Simulation summary

We ran r2SCAN ΔSCF on r2SCAN+rVV10 geometries on a surface Ni atom (bonded to 4 Si, and to Cl of the adsorbate; 0.2 Å above the adsorbate-free surface's top heavy atom) beside intact adsorbed AlCl3 on clean (010)-oriented NiSi surface (Pnma convention, b shorter than a and c) (adsorbed at a surface density of 0.89 × 10¹⁴ per cm²) (remark: its lab check passed, but had no case like this; the thin slab distorts; the surface is metastable, as it has a lower form) and found that its core-level Ni 2p3/2 binding-energy shift (relative to the substrate's own line) is -0.84 eV, its initial-state part of the Ni 2p3/2 shift (relative to the substrate's own line) is -0.83 eV and its final-state (screening) part of the Ni 2p3/2 shift (relative to the substrate's own line) is -0.01 eV.